Mg₃Pd₃In (R3̄m) by r2SCAN meta-GGA -> energy of formation -0.61 eV per atom
RhIrGa₂ (Fm3̄m) by r2SCAN meta-GGA -> energy of formation -0.59 eV per atom
Y₄Ag₂AuAl (R3̄m) by r2SCAN meta-GGA -> energy of formation -0.51 eV per atom
Cs3Ce3ThSe8 (R-3m) by r²SCAN+rVV10 -> energy of formation -2.02 eV per atom
C10H9NO6 (P-1) by r²SCAN+rVV10 -> energy of formation -0.35 eV per atom
ordered Hg₀.₅Cd₀.₅Po (R3m) by r²SCAN+rVV10 -> energy of formation -0.16 eV per atom
In7Ga5 (Pmm2) by r2SCAN meta-GGA -> energy of formation 0.09 eV per atom
Mg₂ZnAl (Cm) by r2SCAN meta-GGA -> energy of formation 0.01 eV per atom
Ti₃MnPd₂Al₃ (P6̄2m) by r2SCAN meta-GGA -> energy of formation -0.54 eV per atom
Ba(O₂)₂ (C2) by r2SCAN meta-GGA -> energy of formation -1.18 eV per atom
TaMnRu2 (P4/mmm) by r2SCAN meta-GGA -> energy of formation -0.39 eV per atom
Cs₂N₂Br (C2/m) by r²SCAN+rVV10 -> energy of formation -0.97 eV per atom